formula, space group, case, method, remark, result
cubic CuRhV6, Pm-3, -, HSE12s, -, density of states within about 0.4 eV of the Fermi level 0.757 states/eV per atom
AlV2C, -, "slab model of the (11-20) surface, slab thickness of about 7 Å, surface indexed in the ordered cell", HISS, -, calculated band gap 0.00 eV
triclinic Cu5Pt4Co(100), P-1, 8.5 Å thin film, PBEsol+DMFT, -, largest lasting moment of a d shell in the paramagnet 1.727 μB; largest instantaneous moment of a d shell 1.933 μB
tetragonal ZnPd6Zr, P4/mmm, "neutral zinc-on-palladium antisite defect (Zn_{Pd}) (site 2 of 2), simulation box of 32 atoms", HSE06 hybrid DFT, -, density of states within about 0.4 eV of the Fermi level 0.258 states/eV per atom
ZrNbNiSi2, C2/m, "(001) surface, 8.2 Å film", r²SCAN-L, doubtful: it includes the strain energy of another functional's geometry, surface energy 1.94 J/m²
orthorhombic WHfSi, Pnma, "potassium substitutional on hafnium (K_{Hf}), 1 of 8 replaced", r²SCAN+SOC, -, density of states within about 0.4 eV of the Fermi level 0.288 states/eV per atom
orthorhombic ZnTiZr4, Cmmm, -, r2SCAN meta-GGA, -, lattice constant a 4.384 Å; lattice constant b 12.97 Å; lattice constant c 4.341 Å
rhombohedral Hg2Cd4SSe5, R3, -, r2SCAN meta-GGA, -, lattice constant a 7.481 Å; lattice constant c 21.15 Å
orthorhombic PtCoLa2Ge4(110), Amm2, 4.6 Å thin film, vdW-DF, -, density of states within about 0.2 eV of the Fermi level 0.766 states/eV per atom
orthorhombic AlY3Se2, Immm, -, DFT (PBEsol), -, formation energy -1.35 eV per atom
monoclinic Sc4SbTeS2, P2/m, -, HSE06 hybrid DFT, -, calculated band gap 0.00 eV
monoclinic ordered In0.6Al0.4P0.2Sb0.8, Cm, "gallium substitutional on indium (Ga_{In}) (site 2 of 3), 1 of 9 replaced", r²SCANh, -, calculated widest gap near the Fermi level 1.103 eV; calculated gap between filled and empty levels 1.103 eV